DFT results

hexagonal Sc$_{3}$NbN$_{4}$ (space group P6$_{3}$/mmc, no. 194)
functional: DFT-r2SCAN
E$_{f}$: -1.88 eV per atom

tetragonal ZrSnGe (space group P4/mmm, no. 123)
functional: DFT-r2SCAN
ρ: 6.63 g/cm³
decomposition energy ΔE$_{d}$ (compound minus competing phases): 271 meV per atom
E$_{coh}$: 4.59 eV per atom
D(E$_{F}$): 0.47 per eV per atom

indium vanadate-V (1 1 0)
functional: DFT-r2SCAN
surface energy: 0.94 J/m^2

orthorhombic SrCdI$_{4}$ (1 1 1) (space group Cmcm, no. 63)
functional: r2SCAN+rVV10
surface energy: 0.21 J/m^2

rhombohedral FeVO$_{3}$ (space group R32, no. 155), start: HSE06
functional: G0W0 from HSE06
G₀W₀(HSE06) fundamental gap: 1.43 eV
minimum spin-conserving direct band gap (HSE06+G0W0): 1.61 eV
splitting between majority- and minority-spin conduction band edges in HSE06-based G0W0: 1.66 eV
exchange splitting of the valence band maximum from G0W0 on top of HSE06: 1.86 eV

triclinic Sr$_{3}$YGaN$_{4}$ (space group P$\bar{1}$, no. 2), no spin
functional: DFT-r2SCAN
mean atomic volume: 17.2 Å³/atom

Ni4Bi2S (space group Cmcm)
functional: r2SCAN+rVV10
mean atomic volume: 17.8 Å³/atom

orthorhombic RuIr$_{2}$O$_{7}$ (space group C222$_{1}$, no. 20)
functional: r2SCAN+rVV10
mean atomic volume: 10.4 Å³/atom

cubic ScRu$_{3}$Ge (space group Fm$\bar{3}$m, no. 225)
functional: DFT-r2SCAN
site magnetic moment (max.): 1.17 μB
magnetisation μ$_{0M}$: 0.05 T
modulus of the electron spin polarization P(E$_{F}$): 15 %
energy advantage of parallel spin alignment over the best alternative arrangement: 13 meV per magnetic atom

cubic Fe$_{3}$Ga$_{4}$Ge$_{3}$ (space group Im$\bar{3}$m, no. 229)
functional: DFT-r2SCAN
modulus of rigidity: 30 GPa
Young's modulus E: 81 GPa

orthorhombic HfMoO$_{5}$ (space group Pbcn, no. 60)
functional: r2SCAN+rVV10
mean atomic volume: 11.6 Å³/atom

trigonal Li$_{2}$Ti$_{3}$Sb$_{2}$Te$_{2}$ (space group P$\bar{3}$m1, no. 164)
functional: DFT-r2SCAN
site magnetic moment (max.): 1.23 μB
magnetisation μ$_{0M}$: 0.00 T
modulus of the electron spin polarization P(E$_{F}$): 0.00 %
energy advantage of parallel spin alignment over the best alternative arrangement: -67 meV per magnetic atom

monoclinic BaMnTaN$_{3}$ (space group P2$_{1}$, no. 4)
functional: DFT-r2SCAN
E$_{f}$: -1.12 eV per atom

monoclinic YSbSe$_{4}$ (space group C2/m, no. 12)
functional: r2SCAN+rVV10
E$_{f}$: -1.04 eV per atom

hexagonal MnFe$_{5}$ (space group P6$_{3}$mc, no. 186)
functional: DFT-r2SCAN
modulus of rigidity: 52 GPa
Young's modulus E: 131 GPa

orthorhombic LaFe$_{5}$P$_{3}$ (1 0 1) (space group Pnma, no. 62)
functional: DFT-r2SCAN
surface energy: 1.30 J/m^2